Computed values

third transition state in the aqueous cleavage of the Si-Si bond of SiH2(OH)-Si(SiH3)2GeH3 (a cluster model of SiGe) by F⁻, 3 further explicit waters, etchant at 1 mol/L, associative path; at this point: H transfer
functional: B3LYP-D4/C-PCM
distance between the central Si and the leaving Si: 4.118 Å
modulus of the imaginary frequency ω_i: 1190 cm^-1

single gas-phase pair of neutral Sr and Hg atoms, lowest electronic state found, relative to the separate atoms
functional: scalar-relativistic PBE0
remark: not checked against measurements
two-body interaction energy at 2.4 Å separation: 2.330 eV
two-body interaction energy at 2.6 Å separation: 1.232 eV
two-body interaction energy at 2.8 Å separation: 0.606 eV
two-body interaction energy at 3 Å separation: 0.256 eV
two-body interaction energy at 3.25 Å separation: 0.035 eV
two-body interaction energy at 3.5 Å separation: -0.058 eV

amorphous In-Ga-Zn oxide (In:Ga:Zn = 4:1:1), H atom (neighbours Ga at 1.63 Å (which has 4 O), In at 1.93 Å (5 O); nearest O at 2.39 and 2.54 Å) at an O vacancy holding one H (charge -1; as H on metal; the missing O was bonded to 2 In and 2 Ga; nearest metals Ga at 1.8 Å, Ga at 2.2 Å, In at 2.3 Å, In at 2.3 Å and Ga at 3.4 Å)
functional: DFT-r2SCAN
remark: such values missed their lab check, which had only other elements; a learned potential made the glass; the structure isn't a minimum in HSE06; it may ionize in a larger cell; metals trap two of the electrons, and in HSE06 such forms are almost never as stable as charge +1
electric quadrupole coupling constant C_Q of the ²H nucleus: 0.074 MHz
quadrupole asymmetry parameter η: 0.25

amorphous InGaZnO_x (In/Ga/Zn molar ratio 2/1/1), O atom (bonded to 3 In; 3.94 Å from the defect) at interstitial H (charge -1; as H on metal; nearest metals In at 1.7 Å, Zn at 2.3 Å, Ga at 3.0 Å, In at 3.4 Å and In at 3.4 Å)
functional: HSE06 on r2SCAN geometries
remark: such values missed their lab check; a learned potential made the glass; usually not the lowest form at this charge
¹⁷O NMR quadrupolar coupling parameter C_Q: 4.63 MHz

RhCl(PF3)(ads) → Rh(PF3)(ads) + Cl(ads) on Si-terminated RhSi(011) (MnP type, axes b < a < c)
functional: RPBE//rev-vdW-DF2
remark: this method puts whole depositions too far uphill
reaction energy at infinite separation of the adsorbed species: -0.36 eV

Ti-doped polar orthorhombic ZrO2 (Pca2₁) with Ti on 6.25% of cation sites, (001) film at +1% biaxial strain, one quasi-random Zr30Ti2O64 cell, lowest unconstrained path found for polarization reversal in 32 formula units
functional: DFT-r2SCAN
remark: not checked against measurements; the path passes a structure below both polar states
energy barrier for polarization reversal: 5.3 meV per formula unit

cubic Au in Fm-3m, jump of one solute Mo atom into a neighboring Au vacancy, 2.92 Å jump with fractional vector 0, 0.5, 0.5
functional: RPBE + a wind-force scattering model
remark: the same calculation in r2SCAN missed its lab check; the functionals differ widely; not relaxed in its magnetic state; may depend on the cell's size
K (= Z*_w·ρ, j ∥ jump direction, negative along the electron flow): -340 μΩ-cm

β-Si3N4, nitrogen–silicon divacancy, charge 0, spin 1/2, on the N site with 3 Si at a mean 1.73 Å, about Cs symmetry, nucleus: N with 2 Si at 1.71 Å, with the most spin
functional: DFT-HSE06
p-orbital spin population in the atom's PAW sphere: 0.495 electrons